DFT results

compound & symmetry & functional & atomic volume [Å³ per atom] \\
\hline
TaVSi2P2 & P4mm & SevenNet-0 (machine-learned potential) & 14.2 \\
GaAlBAs$_3$ & Imm2 & DFT-HSE06 & 19.5 \\
LaY$_4$As$_5$ & C2/m & DFT-PBEsol & 24.7 \\
Li3MoO3F3 & R3 & vdW-DF3-opt1 & 10.1 \\
SrPd$_5$Bi$_2$ & Immm & DFT-PBEsol & 20.8 \\
Hf$_2$ZrPd$_4$As$_4$ & I-42m & DFT-PBEsol & 19.7 \\
Mo$_3$CP & Cmcm & HISS & 12.3 \\
BaSr$_5$S$_3$I$_6$ & Cm & r²SCAN+D3(BJ) & 37.9 \\
CuTiGe & P63mc & PET-OMAD-S (machine-learned potential) & 14.1 \\
BaFeNiP$_2$O$_8$ & R3 & DFT-r2SCAN & 12.1 \\
h-W$_2$N$_3$ & - & rVV10 & 11.5 \\
TiAgAl$_5$ & Cm & MACE-MPA-0 (machine-learned potential) & 16.6 \\
HfZrGa2 & I-4m2 & r²SCAN+rVV10 & 18.6 \\
CaYPt$_2$ & P4/mmm & DFT-r2SCAN & 21.1 \\
Li4V4Os4SnPb3 & P-43m & PET-MAD-S 1.6+D3(BJ) (machine-learned potential) & 15.2 \\
UFe4Sn2 & P42/mnm & PET-OMat-S (machine-learned potential) & 16.8 \\
Cu$_2$AgAuGa$_4$O$_8$ & C2/m & DFT-r2SCAN & 11.4 \\
Cs$_2$KHSe$_2$O$_8$ & C2/m & MACE-MPA-0 (machine-learned potential) & 19.5 \\
La3Ga6SiGe5 & R3 & DFT-PBEsol & 22.0 \\
Zr$_3$TiCo$_4$Ge$_4$ & Pm & DFT-r2SCAN & 14.9 \\
YRhZn$_3$Cd & R3m & DFT-PBEsol & 16.4 \\
Sc4IrCu2Al & R-3m & DFT-PBEsol & 17.1 \\
YbHg$_3$ & P6$_3$/mmc & MACE-MPA-0 (machine-learned potential) & 24.7 \\
Be$_3$SeS$_2$ & C2/m & PET-OMat-S+D3(BJ) (machine-learned potential) & 16.1 \\